Task: estimate the r²SCAN result for a Zn atom (bonded to 4 O; 2.48 Å from the defect) at interstitial H (charge -1; as a hydroxyl; nearest metals Zn at 2.4 Å, Zn at 2.5 Å, Zn at 2.5 Å, Ga at 2.7 Å and In at 2.8 Å) in amorphous In-Ga-Zn oxide (In:Ga:Zn = 5:1:6) (remark: not checked against measurements; a learned potential made the glass; it may ionize in a larger cell; metals trap two of the electrons, and in HSE06 such forms are almost never as stable as charge +1; includes a lasting rearrangement of the glass; without the cell's charged background, about 0.2 eV higher per unit of positive charge; with the core hole its sign may differ).
Answer: Zn 1s BE shift (initial state only) vs. mean Zn BE of the defect-free film 0.28 eV and Zn 1s BE shift (initial state only, same atom, defective minus pristine) 0.14 eV

Q: What does transition-state theory with Eckart tunneling on ωB97M-V//ωB97X-D3(BJ) give for the gas-phase reaction WF6 + SiH(OSiH3)3 → W(Si(OSiH3)3)F5 + HF (second reactant: a molecular model of a hydride; surface modeled: silica) (remark: not checked against measurements)?
A: The log10(k$_{∞}$/cm³ molecule⁻¹ s⁻¹) at 100 °C is -44.4, the log10(k$_{∞}$/cm³ molecule⁻¹ s⁻¹) at 200 °C is -38.2, the log10(k$_{∞}$/cm³ molecule⁻¹ s⁻¹) at 300 °C is -34.1 and the log10(k$_{∞}$/cm³ molecule⁻¹ s⁻¹) at 400 °C is -31.1.